Simulation summary

When a free-standing HfO<sub>2</sub> slab (parent phase: tetragonal P42/nmc, orientation: (112), cation layers: 8) (Miller indices referred to a 3.6 × 3.6 × 5.2 Å cell, 1 H<sub>2</sub>O adsorbed per 36 Å² surface cell on each side) is calculated with r²SCAN+rVV10 (remark: not checked against measurements; it may have no barrier to the lower form; only metastable), the magnitude of the shear component of the surface stress along the 5.04 Å axis is 0.03 N/m.